Simulation summary

Within r²SCAN + spin-orbit coupling, Pt3Ge2 [Cmcm, no. 63] (remark: not checked against measurements; the lattice has imaginary phonons at 295 K in one or more functionals) is found to have a product of bulk resistivity and electron mean free path for current along a, with constant mean free path of 9.72 ×10⁻¹⁶ Ω m², a product of bulk resistivity and electron mean free path for current along b, with constant mean free path of 17.8 ×10⁻¹⁶ Ω m², a (ρ₀λ)_c, constant mean free path of 17.5 ×10⁻¹⁶ Ω m² and a directionally averaged resistivity–mean free path product, constant-λ approximation of 13.9 ×10⁻¹⁶ Ω m².